PtB [P-3m1]
functional: DFT-PBEsol
electrical resistivity at 300 K: 12.3 micro-ohm cm

triclinic ZnGa₂STe₂Se [P1, no. 1], +0.8% biaxial strain in the (100) plane
functional: r²SCAN0
computed energy band gap: 2.60 eV